Computed values

Task: estimate the HSEsol result for the (110) tetragonal TaNb4CN4 surface (space group I4mm) (4.4 Å film) (remark: doubtful: it includes the strain energy of another functional's geometry).
Answer: γ_surf 1.58 J m-2

Task: estimate the r2SCAN+rVV10 result for the point defect Cl_i^0 in tetragonal Cs3MnCl5 (space group I4/mcm) (36-atom cell, from the pure elements) (remark: doubtful: it includes the strain energy of another functional's geometry).
Answer: formation energy -0.45 eV

Q: What does HISS give for the (11-20) hexagonal LaCo2 surface (space group P6/mmm) (5.8 Å film) (remark: doubtful: it includes the strain energy of another functional's geometry)?
A: The γ_surf is 0.51 J m-2.

Q: What does r2SCAN+SOC give for the (100) surface of CdHg4SSe4 (space group I-4m2) (8.6 Å film) (remark: doubtful: it includes the strain energy of another functional's geometry)?
A: The γ_surf is 0.22 J m-2.

Q: What does PBEsol+DMFT give for the point defect As_Sn in cubic Rh6SnSb (space group Fm-3m) (1 in 4)?
A: The maximum dynamically screened moment of a d shell in the paramagnetic state is 0.092 μB and the maximum short-time (τ = 0) d-shell moment is 1.239 μB.

Task: estimate the PET-OMat-S (machine-learned potential) result for tetragonal BaPbCa2Te4 (space group P4/mmm).
Answer: average volume per atom 36.8 Å^3/atom

Task: estimate the DFT-PBEsol result for the point defect Ni_Ru in orthorhombic ruthenium dinitride (space group Pnnm) (1 in 8).
Answer: substitutional energy 0.16 eV

Q: What does DFT-PBEsol give for the point defect Y_Ba in tetragonal Ba2ZnAl7 (space group P-4m2) (1 in 8)?
A: The electronic density of states near the Fermi level (within about 0.4 eV) is 0.287 states/eV per atom.